Simulation summary

With r2SCAN meta-GGA, we obtain for an interstitial Au in organosilicate glass (SiCOH) with a methyl-to-Si ratio of 1 (q = +2, average of the lowest-energy sites of the cells) (remark: this method missed its lab check; the glass is a bond-switching model) a d_min(Au–X), X = any neighbouring atom of 2.03 Å.